At the DFT-PBEsol level, a neutral Mg vacancy (next to 4 S) in Mg2Zn2S3Se (Pm) (32-atom cell, from the pure elements) shows a defect formation enthalpy ΔHf of 5.78 eV. According to hybrid DFT (HSE06), VCo2SiGe (#63) has a calculated VBM–CBM gap of 0.00 eV.